First-principles data

According to r2SCAN meta-GGA, Pd2AgAuSb8 [#139] has an average DOS within approximately ±0.4 eV of the Fermi level of 0.408 states/eV per atom, a Γ-point frequency of the computational cell's topmost phonon branch of 136.8 cm^-1 and a PdAuSb4–PdAgSb4 mixing energy (P4/mmm endmembers as reference) of 0.751 meV atom⁻¹.
According to r2SCAN meta-GGA, La6AuGa [#12] has an average DOS within approximately ±0.4 eV of the Fermi level of 0.962 states/eV per atom.